At the r²SCAN level, L12 InLa3 (Pm-3m, cubic) (+1% biaxial strain in the (110) plane) shows a DOS within ~0.2 eV of E_F of 1.385 states/eV per atom, a strain energy per atom of 1.454 meV/atom and an average in-plane normal stress (+ tensile, − compressive) of 0.704 GPa.
At the GGA-PBEsol level, Co3IrSi4 (R3, rhombohedral) shows a heat of formation of -0.67 eV/atom.